Calculated properties

* α-barium aluminum pentafluoride: r2SCAN vibrational free energy at 50 K 56 meV/atom, vibrational free energy at 100 K 54 meV/atom, vibrational free energy at 200 K 42 meV/atom, vibrational free energy at 298 K 22 meV/atom, vibrational free energy at 600 K -78 meV/atom, vibrational free energy at 1000 K -266 meV/atom
* BaCr2O4 (space group Pmmn): r²SCAN+U vibrational free energy at 50 K 67 meV/atom, vibrational free energy at 100 K 65 meV/atom, vibrational free energy at 200 K 57 meV/atom, vibrational free energy at 298 K 42 meV/atom, vibrational free energy at 600 K -42 meV/atom, vibrational free energy at 1000 K -207 meV/atom